We ran r²SCAN on Rb2PuO5 (P4/mmm) and found that its ħω_p is 1.06 eV, its root-mean-square Fermi velocity is 1.46 ×10⁵ m/s, its interconnect figure of merit ρλ is 67.2 ×10⁻¹⁶ Ω m², its ħω_p,min is 0.53 eV, its maximum plasma energy ħω_p is 1.67 eV and its ρλ along the most favorable axis is 28.7 ×10⁻¹⁶ Ω m². We ran r²SCAN on Sr4Zn3Al (Pmm2) and found that its minimum zinc–aluminum bond distance d_min is 2.54 Å, its shortest Zn–Zn distance is 2.54 Å, its minimum strontium–zinc bond distance d_min is 3.28 Å and its minimum strontium–aluminum bond distance d_min is 3.31 Å. When KCm2NbO6 (C2/m) is calculated with r²SCAN, the energy above the hull (EAH) is 0.0 meV per atom, the crystal binding energy relative to isolated atoms is 6.35 eV per atom, the mass per unit volume is 8.03 g cm⁻³, the net magnetisation is 0.00 μB per formula unit and the ΔE_f with SOC is -3.148 eV per atom. We ran r²SCAN on TiNb3Ga4 (Pmn2_1) and found that its PDOS(E_F) of titanium 3d orbitals per eV per atom of Ti is 0.86, its PDOS(E_F) of niobium 4d orbitals per eV per atom of Nb is 0.55, its PDOS(E_F) of gallium 4s orbitals per eV per atom of Ga is 0.016 and its PDOS(E_F) of gallium 4p orbitals per eV per atom of Ga is 0.12. We ran r²SCAN on Sr2Pd4CuGa3 (P-4m2) and found that its gallium 4p occupation number per atom is 2.3 and its occupied Ga 4p band center relative to the Fermi level is -2.73 eV. We ran HSE06 on K3Ni(CO3)(PO4) (Pmmn) and found that its calculated direct band gap is 5.63 eV. We ran r²SCAN+rVV10 on cubic vacancy-ordered double perovskite rubidium hexaiodotellurate and found that its B_0 is 15 GPa. We ran r²SCAN on the 99Ru Mössbauer spectrum of Ba4SmRu3O12 (Cm) and found that its average isomer shift relative to Ru metal is -0.11 mm/s.